formula & case & method & remark & Co 2p3/2 chemical shift referenced to the substrate's own Co 2p3/2 line [eV] \\
\hline
bare Co(0001) slab & surface Co atom (bonded to 9 Co, and to Cl of the adsorbate; 0.1 Å above the adsorbate-free surface's top heavy atom; one of 6 alike) beside the adsorbed product of the step TiCl3* → TiCl2* + Cl* (earlier: TiCl4 dissociates at its bond to Cl), coverage 1.19 per nm² & RPBE ΔSCF on r²SCAN+rVV10 geometries & its lab check passed, but had no case like this; the product may have lower forms; about the mean of a spin-split line & -0.19 \\